Simulation summary

Formula  Symmetry  Theory  Remark  Highest optical phonon frequency at Γ [cm⁻¹]
ordered AlP₀.₄As₀.₄Sb₀.₂  No. 160  PBEsol  without LO-TO splitting  444
Ag₂SiTe₃  No. 14  PET-OMAD-S (machine-learned potential)  without LO-TO splitting  369
ZnSi₂O₅  No. 63  rigid-ion Morse (force field)  doubtful: it relaxed to a cell whose proportions differ from the given one's by over 8%; without LO-TO splitting  939
Ir2AuSi2  I4/mmm  PBEsol  without LO-TO splitting  457